r2SCAN gives a Ga atom (bonded to 5 O at 1.83 to 2.21 Å) in a-InGaZnO4 (cooling rate 3 K/ps) (defect-free, melt-quenched sample 1) (remark: such values missed their lab check; a learned potential made the glass) a ⁷¹Ga quadrupolar coupling constant C_Q of -13.1 MHz and an EFG tensor asymmetry of 0.64.